Relaxed structures from a DFT study of Si on P's site at the In core of the 90° Shockley partial in InP (F-43m)

They can include metastable forms and reference structures, such as a clean host or a free molecule. Learned potentials proposed many of the starting structures, and made any amorphous part.

The defect in the dipole's cell (In288P287Si, charge +3), relaxed in r2SCAN:
576
Lattice="20.4103 -20.5032 0.021 22.9027 20.5032 -0.0398 0 0 16.707" pbc="T T T"
P 11.417 -10.693 0.023
P 18.676 -10.685 0.006
In 21.087 -9.826 0.005
P 21.136 -7.266 0.005
P 28.303 -7.238 0.005
In 8.997 -6.367 0.014
In 23.542 -6.395 0.003
In 30.705 -6.409 0.027
P 37.709 -3.922 -0.001
P 8.977 -3.781 0.012
P 23.686 -3.835 -0.002
P 30.784 -3.848 0.011
In 4.01 -2.995 0.006
In 18.912 -3.005 -0.005
In 26.092 -2.95 -0.007
P 3.663 -0.439 0.019
In 14.354 0.508 0.018
P 36.888 2.929 -0.01
P 7.967 3.042 -0.004
P 14.841 3.026 -0.007
P 22.031 2.983 -0.011
In 17.282 3.841 0
In 24.46 3.866 -0.013
In 10.269 4.044 -0.008
P 31.876 6.347 0.038
P 17.39 6.394 0.008
P 24.583 6.421 -0.005
In 34.303 7.226 -0.008
In 12.678 7.31 -0.004
In 19.796 7.256 -0.001
In 27.01 7.266 0
P 12.659 9.836 -0.002
P 19.831 9.812 0.005
P 27.058 9.831 -0.007
In 15.058 10.657 0.039
In 22.231 10.684 -0.008
In 29.481 10.685 0.006
P 22.198 13.246 -0.016
P 29.478 13.262 -0.016
In 17.407 14.036 -0.002
In 24.604 14.099 -0.022
In 19.657 17.492 -0.034
In 8.564 0.55 0.065
In 31.859 3.769 0.112
P 15.017 13.198 0.093
In 33.191 -3.078 0.292
P 33.941 -0.609 0.903
P 36.016 -0.627 1.738
P 12.777 -3.835 2.021
P 30.038 -0.49 2.007
P 15.642 -0.434 2.033
In 25.35 0.449 1.99
In 40.888 0.444 2.019
In 23.252 17.508 2.04
P 22.901 20.059 2.005
P 17.647 -17.514 2.081
In 20.054 -16.652 2.083
P 19.922 -14.1 2.088
P 27.088 -14.027 2.076
In 15.031 -13.288 2.097
In 22.321 -13.238 2.088
P 15.039 -10.709 2.097
P 22.288 -10.684 2.088
P 29.446 -10.621 2.091
In 31.863 -9.861 2.1
In 10.209 -9.804 2.115
In 17.462 -9.84 2.096
In 24.681 -9.809 2.09
P 17.516 -7.269 2.1
P 24.719 -7.257 2.088
P 31.85 -7.332 2.099
P 10.234 -7.214 2.106
In 12.686 -6.404 2.071
In 19.942 -6.413 2.093
In 27.115 -6.401 2.088
P 20.085 -3.85 2.094
P 5.28 -3.808 2.101
P 27.221 -3.848 2.078
In 36.524 -3.138 2.102
In 15.249 -2.988 2.073
In 22.512 -2.972 2.079
In 29.619 -3.029 2.095
In 7.708 -2.926 2.112
P 22.897 -0.428 2.052
In 4.896 0.45 2.087
In 18.103 0.426 2.053
P 4.424 2.98 2.067
P 18.439 2.969 2.08
P 25.68 2.993 2.06
P 11.367 3.243 2.139
In 35.546 3.704 2.077
In 20.856 3.848 2.075
In 28.144 3.819 2.071
In 6.757 3.944 2.071
In 13.806 3.964 2.112
P 35.508 6.3 2.067
P 20.979 6.403 2.086
P 28.228 6.385 2.08
P 13.835 6.487 2.099
In 30.666 7.22 2.13
In 16.248 7.278 2.102
In 23.388 7.277 2.083
In 9.048 7.357 2.064
P 16.249 9.817 2.12
P 23.435 9.837 2.082
P 30.699 9.803 2.094
In 18.644 10.668 2.095
In 25.849 10.695 2.079
P 18.599 13.218 2.094
P 25.833 13.262 2.068
In 20.987 14.087 2.073
In 28.251 14.122 2.073
P 20.864 16.644 2.052
In 34.234 -6.52 2.228
P 7.405 -0.354 2.162
In 11.486 0.763 2.194
P 33.03 2.879 2.249
P 34.172 -3.986 2.415
In 32.347 0.414 2.648
P 39.594 -0.44 4.036
In 28.81 0.429 4.038
In 37.104 0.422 3.984
In 11.607 -2.999 4.135
P 3.604 -0.443 4.106
P 26.415 -0.43 4.128
In 1.178 0.432 4.116
In 21.705 0.436 4.147
P 36.861 2.963 4.144
In 39.301 3.828 4.123
In 24.473 3.852 4.149
P 24.467 16.649 4.132
In 19.656 17.524 4.127
P 21.244 -17.525 4.171
In 23.63 -16.653 4.175
P 16.282 -14.117 4.179
P 23.511 -14.103 4.176
In 18.699 -13.255 4.175
In 25.89 -13.221 4.182
P 11.421 -10.707 4.194
P 18.68 -10.695 4.178
P 25.852 -10.678 4.18
In 13.841 -9.819 4.188
In 21.089 -9.833 4.177
In 28.238 -9.826 4.181
P 21.138 -7.274 4.176
P 28.245 -7.295 4.181
P 13.877 -7.237 4.188
In 30.662 -6.57 4.192
In 16.314 -6.389 4.185
In 23.541 -6.398 4.175
In 9.028 -6.293 4.195
P 30.641 -4.052 4.169
P 37.719 -3.899 4.201
P 16.428 -3.813 4.193
P 23.676 -3.842 4.168
P 9.054 -3.674 4.2
In 3.965 -2.994 4.169
In 18.893 -2.978 4.178
In 26.081 -2.976 4.163
P 12.352 -0.507 4.152
P 19.24 -0.429 4.177
In 14.729 0.439 4.239
P 29.34 2.946 4.182
P 14.92 2.991 4.168
P 22.043 2.982 4.155
P 7.866 3.122 4.172
In 17.32 3.853 4.184
P 31.871 6.338 4.241
P 17.402 6.402 4.19
P 24.595 6.413 4.162
P 10.237 6.588 4.166
In 34.306 7.208 4.162
In 12.657 7.328 4.189
In 19.804 7.259 4.178
In 27.019 7.268 4.164
P 19.831 9.811 4.179
P 27.072 9.838 4.163
P 12.647 9.858 4.182
In 15.061 10.635 4.217
In 22.229 10.68 4.171
In 29.495 10.705 4.174
P 22.189 13.237 4.161
P 29.508 13.29 4.158
In 17.407 14.051 4.187
In 24.591 14.09 4.152
In 31.842 3.76 4.333
In 10.195 4.082 4.252
P 15.036 13.169 4.267
In 8.399 0.615 4.369
In 32.928 -3.112 4.494
P 32.246 -0.626 5.13
In 10.818 0.622 5.811
P 30.164 -0.621 5.949
P 36.141 -0.501 6.133
In 40.838 0.426 6.129
In 29.581 -3.113 6.242
P 6.997 -0.448 6.241
P 22.88 -0.426 6.243
In 25.306 0.463 6.237
P 25.657 3.003 6.25
P 11.423 3.076 6.218
In 28.106 3.847 6.242
P 25.806 13.232 6.24
In 20.983 14.093 6.245
In 28.219 14.079 6.237
P 20.85 16.652 6.22
In 23.237 17.514 6.215
P 22.878 20.066 6.155
P 17.612 -17.528 6.255
In 20.023 -16.665 6.256
P 19.907 -14.111 6.266
P 27.074 -14.041 6.284
In 15.077 -13.247 6.273
In 22.307 -13.246 6.265
P 15.06 -10.681 6.272
P 22.279 -10.691 6.268
P 29.44 -10.614 6.278
In 10.215 -9.808 6.279
In 17.482 -9.828 6.266
In 24.671 -9.816 6.267
In 31.856 -9.844 6.295
P 17.531 -7.264 6.26
P 24.705 -7.265 6.267
P 31.85 -7.311 6.303
P 10.235 -7.216 6.276
In 12.674 -6.352 6.285
In 19.953 -6.408 6.263
In 27.102 -6.424 6.272
P 5.208 -3.864 6.253
P 27.184 -3.875 6.265
P 12.743 -3.757 6.307
P 20.095 -3.848 6.256
In 7.608 -2.951 6.255
In 22.518 -2.972 6.257
In 36.521 -3.047 6.275
In 15.245 -2.943 6.305
In 4.628 0.431 6.254
In 18.114 0.431 6.315
P 4.369 2.983 6.258
P 18.477 2.974 6.265
In 20.885 3.845 6.253
In 35.644 3.829 6.277
In 6.716 3.921 6.266
In 13.816 3.902 6.263
P 13.833 6.443 6.253
P 20.991 6.402 6.262
P 28.217 6.406 6.26
P 35.56 6.388 6.252
In 30.653 7.244 6.305
In 16.235 7.269 6.281
In 23.398 7.266 6.253
In 9.033 7.362 6.259
P 16.245 9.81 6.303
P 23.431 9.824 6.256
P 30.696 9.818 6.268
In 18.642 10.657 6.268
In 25.843 10.67 6.251
P 18.602 13.206 6.266
In 34.245 -6.512 6.371
P 15.657 -0.4 6.429
P 33.219 2.935 6.431
P 34.2 -3.972 6.487
In 33.854 0.462 6.819
P 10.495 -0.475 8.099
In 29.103 0.44 8.19
In 37.384 0.395 8.168
P 8.858 -3.851 8.344
P 23.686 -3.829 8.347
In 3.961 -3.013 8.344
In 11.271 -2.946 8.284
In 26.092 -2.946 8.345
P 39.782 -0.453 8.277
P 26.604 -0.417 8.254
In 1.094 0.423 8.329
In 8.131 0.44 8.315
In 21.731 0.44 8.34
P 36.888 2.925 8.345
P 7.93 3.002 8.313
P 29.373 2.978 8.31
P 15.001 3.106 8.348
In 39.304 3.835 8.324
In 24.471 3.863 8.344
In 10.265 3.971 8.281
P 24.585 6.416 8.349
P 10.243 6.499 8.313
In 34.305 7.224 8.345
In 12.652 7.293 8.333
P 12.65 9.823 8.345
P 27.048 9.815 8.346
In 22.237 10.69 8.344
P 22.185 13.246 8.337
P 29.44 13.223 8.333
In 24.588 14.088 8.328
P 24.457 16.646 8.309
In 19.658 17.493 8.32
P 21.216 -17.528 8.353
In 23.595 -16.645 8.354
P 16.289 -14.112 8.363
P 23.506 -14.093 8.359
In 18.704 -13.251 8.36
In 25.878 -13.181 8.354
P 11.419 -10.694 8.373
P 18.681 -10.69 8.357
P 25.87 -10.637 8.359
In 13.842 -9.825 8.362
In 21.09 -9.826 8.357
In 28.262 -9.772 8.363
P 21.139 -7.265 8.355
P 13.895 -7.246 8.353
P 28.299 -7.228 8.364
In 8.951 -6.416 8.359
In 16.336 -6.418 8.355
In 23.544 -6.39 8.356
In 30.705 -6.408 8.38
P 16.476 -3.857 8.351
P 37.709 -3.923 8.353
P 30.786 -3.846 8.365
In 18.923 -2.997 8.355
P 3.517 -0.47 8.355
P 19.316 -0.456 8.367
P 22.048 2.986 8.35
In 17.38 3.912 8.352
P 31.876 6.347 8.391
P 17.435 6.449 8.364
In 19.831 7.288 8.352
In 27.01 7.254 8.353
P 19.84 9.835 8.359
In 15.049 10.65 8.39
In 29.469 10.656 8.359
P 15.014 13.193 8.445
In 17.404 14.035 8.351
In 14.53 0.599 8.535
In 31.858 3.769 8.464
In 33.194 -3.078 8.645
P 33.946 -0.61 9.257
In 12.012 0.671 9.75
P 36.021 -0.629 10.094
P 12.735 -3.709 10.324
In 25.364 0.452 10.348
P 11.441 3.099 10.336
In 6.733 3.921 10.349
P 17.64 -17.52 10.445
P 19.917 -14.102 10.449
P 27.08 -14.047 10.429
In 15.031 -13.294 10.45
In 22.314 -13.237 10.449
P 15.043 -10.715 10.446
P 22.286 -10.683 10.446
P 29.443 -10.64 10.439
In 31.858 -9.867 10.445
In 17.467 -9.847 10.447
In 24.677 -9.805 10.448
P 17.525 -7.279 10.448
P 24.718 -7.253 10.444
P 10.238 -7.209 10.444
In 19.948 -6.417 10.446
In 27.113 -6.395 10.446
In 12.67 -6.314 10.404
P 5.213 -3.856 10.448
P 20.098 -3.855 10.448
P 27.219 -3.842 10.433
In 15.269 -2.965 10.416
In 22.52 -2.969 10.435
In 29.62 -3.028 10.448
P 30.035 -0.488 10.358
P 22.918 -0.426 10.416
In 4.673 0.432 10.423
In 40.883 0.438 10.399
P 4.389 2.98 10.416
P 18.477 2.977 10.445
P 25.685 2.996 10.422
In 35.546 3.703 10.431
In 28.147 3.82 10.429
In 20.88 3.852 10.443
In 13.806 3.995 10.393
P 35.508 6.299 10.421
P 20.99 6.406 10.442
P 28.23 6.386 10.437
P 13.842 6.514 10.437
In 9.048 7.335 10.387
In 16.255 7.292 10.449
In 23.395 7.274 10.439
P 23.429 9.832 10.436
P 30.703 9.803 10.448
In 18.646 10.675 10.45
In 25.841 10.678 10.434
P 25.806 13.24 10.421
In 20.985 14.089 10.431
In 28.22 14.081 10.423
P 20.859 16.645 10.412
In 23.246 17.507 10.403
P 22.897 20.059 10.413
In 20.043 -16.654 10.452
In 10.216 -9.801 10.465
P 31.848 -7.337 10.45
In 36.525 -3.14 10.457
In 7.64 -3.033 10.467
P 7.124 -0.482 10.45
P 15.812 -0.455 10.482
In 18.211 0.427 10.475
In 30.669 7.22 10.485
P 16.251 9.829 10.473
P 18.597 13.224 10.45
In 34.232 -6.524 10.581
P 33.029 2.88 10.603
P 34.173 -3.989 10.769
In 32.346 0.414 10.999
P 12.002 -0.346 12.218
In 37.101 0.422 12.344
P 39.59 -0.441 12.41
In 28.814 0.431 12.395
In 10.309 4.01 12.392
P 21.255 -17.526 12.537
In 23.64 -16.651 12.54
P 16.281 -14.119 12.534
P 23.513 -14.104 12.538
In 18.697 -13.256 12.534
In 25.892 -13.225 12.529
P 11.42 -10.704 12.547
P 18.679 -10.697 12.534
P 25.855 -10.682 12.533
In 13.837 -9.811 12.52
In 21.088 -9.834 12.534
In 28.244 -9.836 12.531
P 21.139 -7.276 12.532
P 28.246 -7.303 12.533
P 13.874 -7.225 12.496
In 30.661 -6.573 12.545
In 16.321 -6.404 12.53
In 23.541 -6.397 12.53
In 9.031 -6.318 12.535
P 30.64 -4.055 12.521
P 16.441 -3.837 12.527
P 23.678 -3.842 12.525
P 9.063 -3.701 12.521
In 3.973 -3.005 12.538
In 18.902 -2.989 12.529
In 26.083 -2.973 12.52
In 11.594 -2.908 12.479
P 26.421 -0.428 12.489
In 1.193 0.431 12.529
In 14.557 0.424 12.494
In 21.756 0.436 12.53
In 7.904 0.668 12.499
P 29.342 2.948 12.54
P 14.873 2.985 12.484
P 22.049 2.985 12.53
P 36.859 2.963 12.501
P 7.922 3.152 12.483
In 17.287 3.837 12.515
In 39.299 3.826 12.484
In 24.477 3.855 12.514
P 17.395 6.393 12.536
P 24.596 6.415 12.523
P 10.245 6.528 12.476
In 34.306 7.211 12.516
In 12.652 7.333 12.515
In 19.798 7.254 12.527
In 27.02 7.268 12.522
P 19.83 9.808 12.533
P 27.071 9.838 12.519
P 12.641 9.86 12.532
In 22.228 10.678 12.525
In 29.495 10.701 12.528
P 22.189 13.237 12.518
P 29.505 13.287 12.507
In 17.406 14.05 12.544
In 24.592 14.089 12.511
P 24.471 16.649 12.495
In 19.656 17.523 12.489
P 37.719 -3.899 12.559
P 3.636 -0.446 12.57
P 19.314 -0.449 12.581
P 31.872 6.34 12.598
In 15.058 10.634 12.568
P 15.034 13.168 12.623
In 31.842 3.761 12.688
In 32.928 -3.114 12.846
P 32.245 -0.628 13.481
P 30.165 -0.624 14.303
In 11.426 0.784 14.361
P 36.131 -0.502 14.487
In 40.845 0.43 14.499
P 11.389 3.255 14.55
P 22.889 20.066 14.548
P 17.622 -17.523 14.614
In 20.036 -16.663 14.62
P 19.909 -14.109 14.624
P 27.099 -14.038 14.627
In 15.073 -13.243 14.622
In 22.309 -13.245 14.625
P 15.055 -10.677 14.611
P 22.279 -10.691 14.624
P 29.453 -10.638 14.62
In 10.215 -9.807 14.636
In 17.478 -9.831 14.62
In 24.671 -9.817 14.618
In 31.86 -9.844 14.65
P 17.528 -7.269 14.614
P 24.706 -7.267 14.62
P 10.237 -7.215 14.627
In 12.681 -6.377 14.602
In 19.951 -6.415 14.618
In 27.104 -6.429 14.624
P 20.096 -3.857 14.613
P 27.185 -3.88 14.619
P 5.27 -3.825 14.615
P 12.757 -3.795 14.596
In 29.581 -3.116 14.595
In 7.709 -2.999 14.608
In 15.24 -2.991 14.626
In 22.519 -2.978 14.615
In 36.517 -3.047 14.63
P 22.905 -0.435 14.623
In 18.064 0.423 14.634
In 25.323 0.463 14.605
P 4.441 2.981 14.604
P 18.422 2.965 14.616
P 25.663 3.004 14.611
In 20.848 3.84 14.611
In 35.641 3.831 14.631
In 6.779 3.934 14.631
In 28.11 3.85 14.6
In 13.833 3.965 14.569
P 20.977 6.397 14.616
P 28.218 6.409 14.618
P 35.557 6.39 14.606
P 13.836 6.488 14.6
In 9.068 7.334 14.585
In 16.248 7.281 14.625
In 23.388 7.268 14.609
P 23.434 9.829 14.611
P 30.696 9.823 14.624
In 18.648 10.66 14.622
In 25.849 10.684 14.607
P 18.607 13.208 14.622
P 25.829 13.251 14.596
In 20.988 14.095 14.603
In 28.247 14.103 14.595
P 20.86 16.654 14.579
In 23.249 17.515 14.58
P 31.849 -7.312 14.657
In 34.244 -6.512 14.725
P 7.365 -0.415 14.693
P 15.567 -0.429 14.67
In 4.822 0.441 14.655
In 30.653 7.248 14.662
P 16.249 9.819 14.657
P 34.197 -3.973 14.841
P 33.217 2.936 14.785
In 33.848 0.462 15.173
In 29.109 0.438 16.546
In 37.374 0.399 16.518
P 39.766 -0.457 16.626
Si 11.44 -0.39 16.621
P 26.614 -0.423 16.617
P 21.26 -17.523 16.701
In 23.647 -16.651 16.711
P 16.285 -14.104 16.714
P 23.524 -14.097 16.707
In 18.701 -13.246 16.714
In 25.893 -13.18 16.705
P 25.877 -10.638 16.705
In 13.845 -9.835 16.708
In 28.273 -9.784 16.706
P 13.893 -7.262 16.688
In 16.33 -6.419 16.706
P 16.462 -3.855 16.701
In 11.456 -2.986 16.676
P 19.27 -0.458 16.692
In 1.191 0.432 16.676
In 21.701 0.437 16.686
P 29.376 2.976 16.665
In 39.303 3.842 16.675
P 10.262 6.552 16.687
P 24.497 16.663 16.663
